Computed values

Within DFT-PBEsol, monoclinic VNbAs2Cl2 in P2/m is found to have a largest spin moment on one atom of 1.391 μB. La2Cl3Br3 in Pm (+5.4% shear strain between [010] and [001]) was studied in WC, where its hole mass (harmonic mean over directions) equals 0.827 m_e. monoclinic ordered TaW0.5Mo1.5C3 in Cm (uniaxial [001] strain of +3%) was studied in PET-OMat-S (machine-learned potential), where its energy relative to the unstrained cell equals 9.137 meV/atom and its uniaxial stress, positive in tension equals 8.729 GPa. monoclinic Li2Mn2Nb2O9 in C2/c was studied in PBE+U, where its volume equals 11 Å³ per atom. Within DFT-PBE, MnCoPt4Al2 in R-3m (remark: doubtful: it includes the strain energy of another functional's geometry) is found to have a formation energy of -0.6 eV per atom. tetragonal AuGaSeTe in P4/mmm was studied in MACE-MPA-0 (machine-learned potential), where its shear modulus (Hill average) equals 26.06 GPa, its Young's modulus (Hill average) equals 69.10 GPa, its elastic constant C11 equals 100.9 GPa, its elastic constant C12 equals 63.72 GPa, its elastic constant C13 equals 39.74 GPa and its elastic constant C33 equals 108.6 GPa. tetragonal ReMoO6 in P4/mmm was studied in DFT (LDA), where its elastic constant C33 equals 658.4 GPa and its elastic constant C44 equals 64.43 GPa. BaSrZr2O6 in P4/mmm (+1% biaxial strain in the (001) plane) was studied in DFT-PBEsol, where its lattice constant a equals 4.204 Å, its lattice constant c equals 8.284 Å, its density equals 5.710 g/cm³, its mean distance to the nearest neighbour equals 2.253 Å, its shortest distance from Sr to its first shell of neighbours equals 2.913 Å and its longest distance from Sr to its first shell of neighbours equals 2.972 Å.